Computed values

Formula & Space group & Case & Method & Result \\
\hline
Cd2SeTe & P3m1 & - & bond-order (force field) & c44 18.58 GPa; polycrystalline Poisson's ratio ν (Hill average) 0.319; polycrystalline longitudinal sound velocity 3.394 km s⁻¹; shear sound speed (polycrystalline) 1.751 km s⁻¹; Debye temperature from elastic constants 186.4 K \\
Ga4Te3S & P3m1 & - & PET-OMat-S+D3(BJ) (machine-learned potential) & c44 8.97 GPa; polycrystalline Poisson's ratio ν (Hill average) 0.233 \\
GaAl5P3As3 & No. 156 & - & GFN1-xTB (tight binding) & c44 26.82 GPa; polycrystalline Poisson's ratio ν (Hill average) 0.285; empirical Vickers hardness estimate 5.040 GPa; polycrystalline longitudinal sound velocity 5.788 km s⁻¹; shear sound speed (polycrystalline) 3.172 km s⁻¹; Debye temperature from elastic constants 377.0 K \\
Ca2AlTaO6 & No. 123 & - & MACE-MPA-0 (machine-learned potential) & c44 78.63 GPa; polycrystalline Poisson's ratio ν (Hill average) 0.272; polycrystalline longitudinal sound velocity 7.606 km s⁻¹; shear sound speed (polycrystalline) 4.258 km s⁻¹; Debye temperature from elastic constants 617.9 K \\
NbZn3 & No. 221 & on the lattice of VZn3 & GGA-PBE & c44 136.4 GPa; polycrystalline Poisson's ratio ν (Hill average) 0.268; polycrystalline longitudinal sound velocity 6.159 km s⁻¹; shear sound speed (polycrystalline) 3.470 km s⁻¹; Debye temperature from elastic constants 477.9 K \\
Bi5Sb3 & No. 160 & - & PET-OMAD-S (machine-learned potential) & c44 23.31 GPa; polycrystalline Poisson's ratio ν (Hill average) 0.279; polycrystalline longitudinal sound velocity 2.655 km s⁻¹; shear sound speed (polycrystalline) 1.470 km s⁻¹; Debye temperature from elastic constants 152.3 K \\
V4TiCN4 & No. 156 & - & SevenNet-l3i5 (machine-learned potential) & c44 117.5 GPa; polycrystalline Poisson's ratio ν (Hill average) 0.296; polycrystalline longitudinal sound velocity 9.488 km s⁻¹; shear sound speed (polycrystalline) 5.106 km s⁻¹; Debye temperature from elastic constants 817.6 K \\
Sr2CdMoS6 & I4/m & - & PET-OMat-S (machine-learned potential) & c44 15.52 GPa; polycrystalline Poisson's ratio ν (Hill average) 0.359; polycrystalline longitudinal sound velocity 4.433 km s⁻¹; shear sound speed (polycrystalline) 2.076 km s⁻¹; Debye temperature from elastic constants 245.2 K \\
KInBr2 & No. 164 & - & PET-MAD-S 1.6 (machine-learned potential) & c44 11.37 GPa \\
Ta5NbC6 & P-6 & - & SevenNet-0 (machine-learned potential) & c44 95.35 GPa \\
Al8Te2Se3S3 & P3m1 & - & PET-OMat-S+D3(BJ) (machine-learned potential) & c44 9.64 GPa \\
Mn3PtCu2Sb3 & No. 156 & - & PET-OMat-S (machine-learned potential) & c44 26.96 GPa \\